Calculated properties

formula & symmetry & system & functional & line resistivity at 8 nm linewidth and 300 K (square cross-section, r2SCAN with any spin-orbit coupling correction) [uOhm cm] \\
\hline
Li7Si2 & P-3m1 & spin-orbit: if heavy & DFT (r2SCAN) & 38.0 \\
MgCoGa$_4$ & #51 & spin-orbit: if heavy & DFT (r2SCAN) & 25.4 \\
Pd$_3$Ag$_2$Zn & #123 & spin-orbit: if heavy & DFT (r2SCAN) & 18.6 \\
LiLaZn$_{12}$ & #226 & spin-orbit: if heavy & DFT (r2SCAN) & 72.4 \\
Mg$_3$Al$_2$B$_8$O & #166 & spin-orbit: if heavy & DFT (r2SCAN) & 9.8 \\
ScTiB$_4$ & #191 & spin-orbit: if heavy & DFT (r2SCAN) & 21.3 \\
K3O & R-3c & spin-orbit: if heavy & DFT (r2SCAN) & 60.3 \\
Li3Pd4Be16Al & P-43m & spin-orbit: if heavy & DFT (r2SCAN) & 38.0 \\
Sr$_7$LaO$_8$ & #225 & spin-orbit: if heavy & DFT (r2SCAN) & 76.4 \\
NaAgAl$_3$Si & #129 & spin-orbit: if heavy & DFT (r2SCAN) & 27.0 \\
aluminum diboride (AlB$_2$) & #191 & spin-orbit: if heavy & DFT (r2SCAN) & 12.4 \\
Sc4TiB4N3 & P-3m1 & spin-orbit: if heavy & DFT (r2SCAN) & 47.8 \\